Within HSE, AlB2-type titanium diboride is found to have a density of states within about 0.4 eV of the Fermi level of 0.109 states/eV per atom. A neutral H interstitial in ScPt12Sn3 (space group P4/mmm) (32-atom cell) was studied in AM05, where its density of states within about 0.4 eV of the Fermi level equals 0.371 states/eV per atom. Mg₃Hf₂TiPd₆ (space group Cmmm, orthorhombic) was studied in HSE, where its density of states within about 0.4 eV of the Fermi level equals 0.477 states/eV per atom. Within AM05, a Hᵢ⁰ center in Sc₂Se (space group P3̄m1, trigonal) (supercell of 27 atoms) is found to have a density of states within about 0.4 eV of the Fermi level of 1.065 states/eV per atom. Within MVS, a Te_Sb⁰ center in AuSbTe₂ (space group Cmmm, orthorhombic) (supercell of 32 atoms) is found to have a density of states within about 0.4 eV of the Fermi level of 0.415 states/eV per atom. Ta₂Si (ditantalum silicide) (space group I4/mcm, tetragonal) was studied in AM05, where its density of states within about 0.4 eV of the Fermi level equals 0.588 states/eV per atom. Within GGA-PBEsol, a neutral Sn vacancy in CaLa2SnN (space group P4/mmm) (30-atom cell) is found to have a density of states within about 0.4 eV of the Fermi level of 0.607 states/eV per atom. Within AM05, Se substituting for Te in MgPtTe (space group F-43m) (1 in 8) is found to have a density of states within about 0.4 eV of the Fermi level of 0.192 states/eV per atom.